Calculations on SiGe in P-6m2, hexagonal with DFT (PBEsol) yield a density of 3.937 g/cm3, an average nearest-neighbor distance ⟨dNN⟩ of 2.379 angstrom, an a of 3.902 angstrom, a c-axis lattice parameter of 6.443 angstrom and a mean distance between the silicon site and the 4 closest atoms of 2.386 angstrom.
Calculations on Mg2CdGe4O7 in R3m, rhombohedral with r2SCAN meta-GGA yield a density of 4.287 g/cm3, an average nearest-neighbor distance ⟨dNN⟩ of 1.989 angstrom, an a of 3.192 angstrom, a c-axis lattice parameter of 74.20 angstrom and a mean distance between the germanium site and the 4 closest atoms of 2.239 angstrom.
Calculations on CoSi2 in C2/m with r2SCAN meta-GGA yield a density of 5.126 g/cm3, an average nearest-neighbor distance ⟨dNN⟩ of 2.279 angstrom, an a of 7.842 angstrom, a b-axis lattice constant of 3.337 angstrom, a c-axis lattice parameter of 6.570 angstrom and a conventional unit cell angle β of 119.8 °. As measured, CoSi2 (cubic, Fm-3m) has a density of 4.9 g/cm³ (298 K).
Calculations on Ru3Ir2Cu2 in R-3m, rhombohedral with r2SCAN meta-GGA yield a density of 14.48 g/cm3, an average nearest-neighbor distance ⟨dNN⟩ of 2.639 angstrom, an a of 2.675 angstrom, a c-axis lattice parameter of 45.21 angstrom and a mean distance between the copper site and the 12 closest atoms of 2.661 angstrom.
Calculations on MnPd6In in Cmmm, orthorhombic with DFT (PBEsol) yield a density of 11.16 g/cm3, an average nearest-neighbor distance ⟨dNN⟩ of 2.741 angstrom, an a of 5.569 angstrom, a b-axis lattice constant of 15.47 angstrom and a c-axis lattice parameter of 5.582 angstrom.
Calculations on SnPb5S6 in P2/m with r2SCAN meta-GGA yield a density of 7.086 g/cm3, an average nearest-neighbor distance ⟨dNN⟩ of 2.959 angstrom, an a of 7.285 angstrom, a b-axis lattice constant of 4.206 angstrom, a c-axis lattice parameter of 10.30 angstrom and a conventional unit cell angle β of 90.01 °.
Calculations on ZnGeTe2 in P4/mmm, tetragonal with r2SCAN meta-GGA yield a density of 6.564 g/cm3, an average nearest-neighbor distance ⟨dNN⟩ of 2.919 angstrom, an a of 4.127 angstrom, a c-axis lattice parameter of 5.839 angstrom and a mean distance between the zinc site and the 6 closest atoms of 2.919 angstrom.
With r2SCAN meta-GGA, we obtain for InGa2BSb4 in R3m a density of 5.645 g/cm3, an average nearest-neighbor distance ⟨dNN⟩ of 2.545 angstrom, an a of 4.258 angstrom, a c-axis lattice parameter of 42.26 angstrom and an average Sb-site bond length (first coordination sphere) of 2.623 angstrom.